- monoclinic zirconia, zirconium-site iridium, charge 0, spin 1/2, about C1 symmetry, nucleus: Zr with 7 O at 2.06 to 2.32 Å, 3.36 Å from the atom with the most spin: PBEsol on HSE06 geometries (remark: hardly checked against measurements for such a metal; the isotropic part lacks core polarization) ⁹¹Zr anisotropic hyperfine coupling constant b (A∥ = a + 2b) -1.24 MHz
- Al(N(CH3)2)3 adsorbed on Al/Ni-terminated NiAl(110) precovered with 3.0 CH2CHCH2 per nm², A = 1.64 nm²: RPBE//rev-vdW-DF2 (remark: the same calculation in rev-vdW-DF2 missed its lab check on clean surfaces; the layer rearranges into a higher form than its reference, and a lower one may exist) surface binding energy of the adsorbate, E_b (negative if bound) 0.13 eV, shift in adsorption energy vs. the clean surface (positive if weaker) 0.88 eV
- amorphous Ga-Zn-O with Ga:Zn = 2:1, O atom (bonded to 3 Ga; to 2 Ga without the defect; 2.96 Å from the defect) at an O vacancy holding two H (charge +2; as one H on metal and a hydroxyl; the missing O was bonded to 2 Ga and 1 Zn; nearest metals Zn at 1.7 Å, Ga at 1.8 Å, Ga at 3.1 Å, Ga at 3.3 Å and Ga at 3.3 Å): LAK on r2SCAN geometries (remark: such values missed their lab check; a learned potential made the glass; includes a lasting rearrangement of the glass) ¹⁷O quadrupolar coupling constant C_Q 4.94 MHz
- slab model of the monoclinic ZrO2 (111) surface (P21/c, free-standing, 6 cation layers), no adsorbates, 1 Ge_Zr per 49 Å² supercell, dopants in the outermost cation plane: r2SCAN+rVV10 (remark: not checked against measurements; includes a lasting rearrangement of the host; the k-mesh can miss a band edge) ionization energy (IE) on the side nearer the dopant atoms 7.35 eV, ionization energy at the surface far from the dopants 6.95 eV, electron affinity (EA) at the face closest to the dopants 3.31 eV, far-side electron affinity 2.91 eV, computed band-gap energy (counting any surface states) 4.0 eV
- wurtzite AlN (P63mc), Si on Al's site next to a vacancy of N, net spin 1 μB at charge +1 and 0 μB at charge 0: HSE06 ΔQ in the one-dimensional configuration coordinate diagram (+1/0) 1.57 amu^½ Å, maximum ionic displacement between the +1 and 0 charge states 0.14 Å
- IrTa (Pmma), (011) single crystal, transport along [01-1], fully diffuse surface scattering (p = 0): PBEsol + a Boltzmann size-effect model (remark: not checked against measurements; its bulk resistivity comes from a calculation that missed its lab check; the lattice has imaginary phonons at 295 K in one or more functionals) thin-film resistivity at 295 K and 5 nm thickness 37.0 μΩ-cm, thin-film resistivity at 295 K and 10 nm thickness 31.1 μΩ-cm, thin-film resistivity at 295 K and 20 nm thickness 28.2 μΩ-cm
- F-covered α-quartz SiO2(0001) (9.7 F nm⁻²) with 1.4 HF nm⁻² adsorbed, removal of one surface atom as H2O(g), cell area 1.44 nm²: RPBE//r2SCAN+rVV10 (remark: not checked against measurements; a rebuilt layer, which a real surface needn't reach; an upper bound) ΔE_rem (minimum over sites found, any ligands supplied by the surface) 0.00 eV
- 4H-silicon carbide, defect pair of silicon-site magnesium and silicon on the carbon site, on the quasi-cubic site of C and the quasi-cubic site of Si, net spin 1 μB at charge +3 and 2 μB at charge +2: DD-r2SCAN (remark: it has rearranged away from the named sites; one charge is never the lowest (negative U); one vibration describes it poorly; such values missed their lab check) mean number of phonons emitted (Huang–Rhys factor) on relaxing in charge state +3 from the charge +2 geometry 20, effective phonon energy ħΩ in charge state +3, along the +3/+2 configuration coordinate 21 meV, mean number of phonons emitted (Huang–Rhys factor) on relaxing in charge state +2 from the charge +3 geometry 28, effective phonon energy ħΩ in charge state +2, along the +3/+2 configuration coordinate 24 meV, spectral width of the emission at T = 0 K (e⁻ capture, initial q = +3) 0.29 eV, emission bandwidth at 0 K for hole capture by a center of charge +2 0.27 eV
- amorphous In-Ga-O with In:Ga = 1:5, O atom (bonded to 1 In and 2 Ga; to 1 In and 3 Ga without the defect; 3.13 Å from the defect) at an O vacancy (charge 0; the missing O was bonded to 3 Ga; nearest metals Ga at 1.5 Å, Ga at 2.0 Å, Ga at 2.1 Å, In at 3.5 Å and Ga at 3.7 Å): HSE06 on r2SCAN geometries (remark: such values missed their lab check; a learned potential made the glass) ¹⁷O quadrupolar coupling constant C_Q 3.58 MHz
- hydroxyl-terminated MgO(111) slab (13.1 bridging OH/nm²) that has adsorbed 1.1 HCl/nm², removal of one surface atom as H2O(g), cell area 0.92 nm²: RPBE//r2SCAN+rVV10 (remark: not checked against measurements; an upper bound) ΔE_rem (minimum over sites found, any ligands supplied by the surface) 0.38 eV
- amorphous In-Ga-Zn oxide (In:Ga:Zn = 2:1:2), O atom (bonded to 2 In, 1 Ga and 1 Zn; 3.25 Å from the defect) at interstitial H (charge -1; as a hydroxyl; nearest metals Zn at 2.4 Å, Zn at 2.5 Å, In at 2.7 Å, In at 2.9 Å and In at 3.0 Å): LAK on r2SCAN geometries (remark: such values missed their lab check; a learned potential made the glass; it may ionize in a larger cell; metals trap two of the electrons, and in HSE06 such forms are almost never as stable as charge +1; includes a lasting rearrangement of the glass; the sign means little, as η is near 1) ¹⁷O quadrupolar coupling constant C_Q 1.78 MHz
- polar Pca2₁ phase of Hf0.5Zr0.5O2 with 3.12 cat.% Be and compensating vacancies on 1.56% of O sites, (111) thin film, in-plane biaxial strain +2%, one Zr16Hf15BeO63 quasirandom supercell, homogeneous ferroelectric switching along the polar/spacer layer-exchange path: r2SCAN+rVV10 mean distance moved by the anions relative to the cations 0.450 Å, effective charge per anion over the polarization reversal path -2.02 e
- Al0.75Sc0.25N (wurtzite), Zn content 4.17% and Zr content 4.17% of cation sites, stress-free, one Al32Sc12Zr2Zn2N48 SQS, homogeneous ferroelectric reversal along the path through the layered-hexagonal nonpolar reference: r2SCAN+rVV10 (remark: this method missed its lab check; real films switch at far lower fields) E_c,int from the path's maximum slope, forward direction 14.0 MV/cm, intrinsic coercive field from max. dE/dP along the path, backward switching 13.4 MV/cm
- Mn substituting for Ru at the coincidence interface of RuAl(110) with Si-terminated 3C-SiC(111), most stable site, one solute atom per 1.64 nm², matched at 13:20 surface cells, rotated by 16.1°, SiC strained by 0.8% and -1.3%: r²SCAN (remark: an idealized interface, with no sites tried inside the SiC) minimum Mn-Al distance from the solute 2.57 Å, minimum Mn-Ru distance from the solute 2.82 Å, Mn solute charge from Bader analysis 0.18 e, magnetic moment of the Mn solute (Hirshfeld) 3.43 Bohr magnetons, atomic volume of the Mn solute (Voronoi) 13.7 Å3
- NH3(a) → NH2(a) + H(a) on Rh(111) precovered with 1.3 hexafluoroacetylacetonato ligands/nm², 1.57 nm² cell, hfac: hexafluoroacetylacetonate: rev-vdW-DF2 (remark: this method missed its lab check on clean surfaces' barriers) activation energy from the adsorbed reactant 1.74 eV, E_TS − E(separately adsorbed products) 1.29 eV
- reaction HfHCpCl2* → HfHCl2* + (Cp)* on Hf/N-terminated HfN(100): harmonic transition-state theory on r2SCAN+rVV10//rev-vdW-DF2 (remark: the same calculation in rev-vdW-DF2 missed its lab check on barriers; DFT didn't follow the whole path) log₁₀ of the forward rate constant k_f (s⁻¹) at 200 °C -1.7, log₁₀ of the forward rate constant k_f (s⁻¹) at 300 °C 0.9, log₁₀ of the forward rate constant k_f (s⁻¹) at 400 °C 2.8, log₁₀(k_−1/s⁻¹), reverse step, per site with θ = 1 for each reacting adsorbate, T = 300 °C 5.6